Simulation summary

Task: estimate the transition-state theory on optB88-vdW//r2SCAN+rVV10 result for the reaction SiH3(NiPr2) → SiH2(NiPr2)* + H* (SiH3(NiPr2) = (diisopropylamino)silane) on clean Cu(111) (0.88 nm² periodic slab, gas held at 10 Pa) (remark: r2SCAN+rVV10 missed its lab check on sticking probabilities; assumes that the H is carried off; no saddle was found).
Answer: log10(r$_{net}$ / s⁻¹) per site at 150 °C, competing reactions neglected 4.3, log10(r$_{net}$ / s⁻¹) per site at 250 °C, competing reactions neglected 4.3, log10(r$_{net}$ / s⁻¹) per site at 350 °C, competing reactions neglected 4.3 and log10(r$_{net}$ / s⁻¹) per site at 450 °C, competing reactions neglected 4.2

Q: What does harmonic transition-state theory on optB88-vdW//rev-vdW-DF2 give for the reaction TiBr4* + Si* → TiBr3* + SiBr* on Si-terminated C49-TiSi2(021) (axes a < c < b) (remark: the same calculation in rev-vdW-DF2 missed its lab check on barriers; the path may rise further; only an estimate, as no saddle converged)?
A: The log10 of the forward rate constant in s⁻¹ at 200 °C, per site at unit coverages is 9.2, the log10 of the forward rate constant in s⁻¹ at 300 °C, per site at unit coverages is 9.7 and the log10 of the forward rate constant in s⁻¹ at 400 °C, per site at unit coverages is 10.0.

Task: estimate the rev-vdW-DF2//r2SCAN+rVV10 result for the reaction MoOCl4 → MoOCl3* + Cl* at a full inhibitor layer of acetic acid (bound by AcOH → C2H3O2* + ½ H2; 7.4 per nm²), less one molecule per cell, on clean W(110) (surface cell area 1.48 nm²) (remark: not checked against measurements; a product has no bond to the surface, and might desorb; the inhibitors move aside, over an unknown barrier).
Answer: reaction energy from the separated reactants to the adsorbed products -1.42 eV

Q: What does transition-state theory on rev-vdW-DF2//r2SCAN+rVV10 give for the reaction O-H* + CoCp2 → O-Co(C5H5)* + CpH (CoCp2 = bis(cyclopentadienyl)cobalt) at a full inhibitor layer of (dimethylamino)trimethylsilane (bound by SiMe3(NMe2) + H* → SiC3H9* + C2H7N; 0.7 per nm²) on model SiOCH: methylated a-SiO$_{2}$, 2.8 Si-CH$_{3}$ nm⁻², 1.4 OH nm⁻² (1.45 nm² periodic slab, gas held at 10 Pa) (remark: not checked against measurements; one patch of a glass that a learned potential made; the slab may have a lower form; with estimated vibrations)?
A: The Arrhenius parameter E$_{a}$ for the rate constant from the adsorbed state at 250 °C is 1.67 eV, the log10 of the rate constant from the adsorbed state in s⁻¹ at 250 °C is -4.1, the lg(k$_{rev}$/s⁻¹), T = 250 °C is 7.3, the Arrhenius activation energy for product desorption into the gas phase at 250 °C is 1.08 eV, the log10(k$_{des}$/s⁻¹) of the gaseous product at 250 °C is 8.7 and the log10 of the reactive uptake coefficient at 250 °C is -16.0.

Q: What does B2GP-PLYP-D3(BJ)//ωB97X-D3(BJ) give for the gas-phase EI fragmentation IrOF$_{4}$ + e⁻ → [IrOF$_{3}$]⁺ + F + 2e⁻ (remark: not checked against measurements)?
A: The thermodynamic threshold (T = 0 K) is 14.06 eV.

Q: What does HSE06 on r2SCAN geometries give for an O atom (neighbours In at 2.13 Å (which has 4 O), In at 2.21 Å (4 O), In at 2.28 Å (5 O), In at 2.29 Å (6 O); 3.08 Å from the defect) at an O vacancy (charge +1; the missing O was bonded to 4 In; nearest metals In at 2.2 Å, In at 2.3 Å, In at 2.5 Å, In at 2.5 Å and Ga at 3.5 Å) in reduced-density amorphous InGaZnO$_{4}$ (ρ = 5.53 g cm⁻³) (remark: a learned potential made the glass; this form is never the stable one in HSE06)?
A: The atomic s spin population ρ$_{s}$ in the PAW sphere is 0.012 electrons and the α minus β p-electron population in the atom's PAW sphere is 0.092 electrons.

Task: estimate the optB88-vdW//rev-vdW-DF2 result for C$_{2}$H$_{2}$ on the mixed aluminum/nickel-terminated NiAl (110) surface (remark: the same calculation in rev-vdW-DF2 missed its lab check on binding energies).
Answer: harmonic ΔG$_{ads}$ at 200 °C, 10 Pa -0.80 eV, harmonic ΔG$_{ads}$ at 300 °C, 10 Pa -0.54 eV and harmonic ΔG$_{ads}$ at 400 °C, 10 Pa -0.28 eV

Q: What does rev-vdW-DF2 give for the band of the skeletal bend at N bonded to two C and Hf (mixed with the skeletal bend at Hf bonded to three N and O; rock of CH3 bonded to C; 2 modes per cell) at the reacting site after the step O-H* + Hf(NEtMe)4 → O-Hf(NEtMe)3* + HNEtMe on Ge(100)-(2×1):H,OH (one of each per dimer, OH at the same end of every dimer in a row) (1.3 nm² surface cell) (remark: the product may have lower forms)?
A: The intensity-weighted centroid of the harmonic frequencies is 432 cm-1.

Task: estimate the ωB97M-V//ωB97X-D3(BJ) result for cleavage of free SeOBr⁺ into SeO and Br with the charge retained on the Br fragment (remark: not checked against measurements).
Answer: ΔE of dissociation at 0 K 4.00 eV

Task: estimate the a mean-field microkinetic model on rev-vdW-DF2 (worse than guessing on published processes) result for thermal ALD of NiSi on Ni/Si-terminated NiSi(111) from NiCp(NO), then SiH3Cl (doses: 10 Pa for 2 s then 100 Pa for 10 s, with 5 s purges) (remark: this model missed its lab check; the model has no sink for the precursor's carbon, so any that stays limits growth; some by-products' volatility is assumed; saturation is unsure, as dense layers rebuild the surface; no growth of NiSi, with solid SiO2 favoured; that may be false, as this functional puts deposition too far uphill; not yet steady).
Answer: net areal density of Ni atoms added per cycle at 400 °C 0.00 atoms/nm² and net areal density of Si atoms added per cycle at 400 °C 0.00 atoms/nm²

Task: estimate the BEEF-vdW on rescaled rev-vdW-DF2 geometries result for Ru in place of one Co atom 1.9 Å below the Co/Si-terminated CoSi2(110) surface (remark: the same calculation in rev-vdW-DF2 missed its lab check on pure metals; metastable, as the impurity lies lower away from the site).
Answer: E$_{sub}$ (Ru from Ru(s), Co to FM Co(s)) 0.72 eV and segregation energy ΔE$_{seg}$ referenced to a like site 3.8 Å beneath the surface (negative values favour this site) -0.05 eV

Task: estimate the LDA on r2SCAN+rVV10 geometries result for Yb_Al at the 180° domain wall parallel to (21$\bar{3}$0) in hexagonal wurtzite AlN (IDB* with kinks 2.5 u.c. apart, migration step = shift of the existing kinks, q = 0, A$_{wall}$ = 82 Å² per defect) (remark: not checked against measurements).
Answer: E$_{b}$ to the domain wall (positive if attractive) 0.061 eV and absolute domain-to-domain energy difference of the defect 0.000 eV

Task: estimate the optB88-vdW//rev-vdW-DF2 result for I abstraction from adsorbed SiIOC(CH$_{3}$)(CHC(CH$_{3}$)(O)), giving SiOC(CH$_{3}$)(CHC(CH$_{3}$)(O))* + I*, on Si-terminated NiSi$_{2}$(111) (remark: not checked against measurements).
Answer: ΔE of reaction with adsorbates at infinite separation -0.08 eV

Q: What does r²SCAN give for vanadium incorporated on the Al sublattice in α-alumina?
A: The Bader charge of the V atom in charge state +2 is 2.39 e, the Bader charge of the V atom in charge state +1 is 2.21 e, the Bader charge of the V atom in charge state 0 is 1.92 e and the Bader charge of the V atom in charge state -1 is 1.46 e.

Task: estimate the rev-vdW-DF2 result for NO adsorbed on Al-terminated θ-CuAl$_{2}$(001) (supercell area of 1.46 nm²) (remark: the surface itself rearranges).
Answer: work function at a coverage of 5.5 per nm² 5.29 eV, mean Bader charge per adsorbate at 5.5 per nm² -2.49 e, work function at a coverage of 6.8 per nm² 5.14 eV and mean Bader charge per adsorbate at 6.8 per nm² -2.48 e

Q: What does HSE06 on r2SCAN+rVV10 geometries give for monoclinic (P21/c) HfO2 with Mg on 3.12% of the cation sites and compensating vacancies on 1.56% of the O sites (clamped to the polar phase's (001) plane at 0% biaxial strain, in its own lowest orientation, one quasi-random Hf31MgO63 cell) (remark: not checked against measurements)?
A: The theoretical bandgap energy (counting any defect levels) is 5.6 eV.

Task: estimate the RPBE//rev-vdW-DF2 result for SiI$_{2}$CH$_{3}$* → CH$_{3}$* + SiI$_{2}$* on Si-terminated PtSi(011) (b < a < c) (remark: not checked against measurements).
Answer: ΔE of reaction with adsorbates at infinite separation -0.11 eV

Q: What does rev-vdW-DF2 give for the dissociation of Ta(NH$_{2}$)Cl* into Ta(NH$_{2}$)* and Cl* on N-terminated ε-TaN(10$\bar{1}$1)?
A: The stretched Ta-Cl bond length in the TS geometry (bond breaking) is 3.09 Å, the ν‡ (magnitude of the imaginary frequency, fixed slab) is 87 cm-1, the transition-state net Bader charge of the adsorbate is 0.20 e and the ZPE(TS) − ZPE(reactant state) is -0.02 eV.

Q: What does harmonic transition-state theory on optB88-vdW//rev-vdW-DF2 give for the F-transfer step from adsorbed CF$_{2}$CO to the Ru(0001) surface, CF$_{2}$CO* → CFCO* + F* (remark: the same calculation in rev-vdW-DF2 missed its lab check on barriers)?
A: The log10 k$_{f}$(200 °C) in s⁻¹ is 9.6, the log10 k$_{f}$(300 °C) in s⁻¹ is 10.2, the log10 k$_{f}$(400 °C) in s⁻¹ is 10.6, the log10 k$_{b}$ (s⁻¹ per site, unit coverages) at 300 °C is 2.8 and the log10 of the fraction of gas-phase collisions with the surface that lead to reaction at 300 °C is 0.0.

Task: estimate the PBE0-D3(BJ) result for gaseous Hf(N(CH3)2)4.
Answer: permanent dipole moment 0.01 D, highest occupied molecular orbital energy -5.77 eV, theoretical E$_{LUMO}$ − E$_{HOMO}$ 5.47 eV, zero-point vibrational energy 851.6 kJ/mol and standard entropy S° at 298 K 632 J/(mol K)

Task: estimate the HSE06 result for the B$_\text{Ge}$-V$_\text{Si}$ associate in zinc blende SiGe (an ordered alloy, charge -1, spin 1, about C3v symmetry, nucleus: Si with 4 Ge at 2.40 to 2.41 Å, 6.2 Å from the atom with the most spin, mean of 6 alike) (remark: the ground state is unsure; the isotropic part lacks core polarization).
Answer: ²⁹Si a$_{iso}$ -5.22 MHz and b(²⁹Si) (A∥ = a + 2b) -1.14 MHz

Task: estimate the r²SCAN result for a regular O atom near the interface of amorphous Al2O3 on β-Ga2O3(-201) (3.4 Å into the amorphous Al2O3 from interface 1, total charge +1, reaction: O-H → H on another O, sought towards the channel's middle) (remark: one path at one site in one model; not checked against measurements).
Answer: reverse barrier 0.05 eV

Q: What does HSE06 on r2SCAN+rVV10 geometries give for antipolar orthorhombic (Pbca) Hf0.5Zr0.5O2 with Ca on 3.12% of the cation sites and compensating vacancies on 1.56% of the O sites (clamped to the polar phase's (111) plane at +3% biaxial strain, in its own lowest orientation, one quasi-random Zr16Hf15CaO63 cell) (remark: not checked against measurements)?
A: The theoretical bandgap energy (counting any defect levels) is 5.4 eV.

Task: estimate the PBEsol result for the band of the antisymmetric deformation of CH3 bonded to Si (6 modes per cell) at the reacting site after the step N-H* + SiMe3(NMe2) → N-SiMe3* + HNMe2 on AlN(10$\bar{1}$0) fully covered with Al–NH$_{2}$ and N–H groups (one adsorbate per top-layer Al or N) (0.9 nm² surface cell) (remark: not checked against measurements; the product may have lower forms).
Answer: IR intensity per cell from the dynamic dipole normal to the surface 11 km/mol